First-principles data

HSE06 with spin–orbit coupling run on Sr₄Bi₂S in Cmce finished: intrinsic Seebeck coefficient at 300 K = -566 uV/K, intrinsic Seebeck coefficient at 600 K = -362 uV/K, intrinsic Seebeck coefficient at 900 K = -271 uV/K